Calculated properties

compound, space group, theory, superconducting critical temperature Tc from the isotropic Eliashberg equations [K]
Nd₂Zn₆Ge₃, P-62m, isotropic Eliashberg theory in r2SCAN, 0.0